Simulation summary

1. ZrPt4Hg3Au (space group Fmm2): DFT (r2SCAN) mean distance from Hg to its 12 nearest neighbours 2.961 Å
2. ZrPt4HgAu3 (space group Fmm2): DFT (r2SCAN) mean distance from Hg to its 12 nearest neighbours 2.903 Å